Formula	Symmetry	Theory	Shear modulus [GPa]	Young's modulus of elasticity [GPa]	experimental value
Sc3MgCo2	P4/mmm	r²SCAN	51	123	-
marcasite-type NiSe2	Pnnm	r²SCAN	49	122	-
Rb3TlCu2Ti3Se8	R-3m	r²SCAN	27	69	-
TaN	P63/mmc	r²SCAN	249	608	TaN (ε, P-62m): Young's modulus 575.65 GPa (293 K)
Fe5Co4Sn	R-3m	r²SCAN	102	259	-
tetragonal CsAsTe	I-4	r2SCAN+rVV10	2	7	-
orthorhombic CuBS2	Pna2_1	r²SCAN	71	178	-
monoclinic Ta2Se3	P2_1/m	r²SCAN	46	114	-